melt-quenched amorphous Al0.53B0.39Li0.08O1.42
functional: r²SCAN+rVV10
remark: a learned potential made the glass
mass density: 2.612 g/cm3
Young's modulus (Y): 93.707 GPa
mean cationic coordination number ⟨CN⟩: 3.944
average bond distance: 1.691 Å
energy of formation: -2.902 eV per atom

melt-quenched amorphous O-Si-N (36.4 at.% Si and 18.2 at.% N, balance O), Zr atom occupying a Si site (Zr_Si), average over sites
functional: HSE06
remark: this method missed its lab check in oxides; a learned potential made the glass; HSE06 spreads holes too much in silica; often inside a band
vertical CTL (0 → -1) vs. VBM: 5.93 eV
vertical transition level (0 → -1), depth below the conduction band minimum: -0.51 eV